Ag4SrPbO4 (space group C2) / AM05 / directionally averaged hole effective mass (harmonic mean) 1.347 m₀
CuCsSi₂ (space group P4₂/mmc) / mTASK (remark: doubtful) / directionally averaged hole effective mass (harmonic mean) 0.973 m₀